[DFT (LDA)] SnMoSe4 [P21/m]: D(E) averaged from about 0.4 eV below to about 0.4 eV above E_F = 0.392 states/eV per atom